Computed values

With a mean-field microkinetic model on optB88-vdW//rev-vdW-DF2 (worse than guessing on published processes), we obtain for ABC-type thermal ALD of Ru on Ru(0001) (A = RuOF4, B = HI, C = H2) (doses: 10 Pa for 2 s then 100 Pa for 10 s then 100 Pa for 10 s, with 5 s purges) (remark: this model missed its lab check; depends on steps whose barriers are unknown; no growth of Ru; that may be false, as this functional puts deposition too far uphill; the outcome rests on a by-product's vapour pressure, which is very unsure; a gap in growth may be false, as a full layer can jam in the model) a net Ru gain per ALD cycle at a substrate temperature of 200 °C of 0.00 atoms/nm².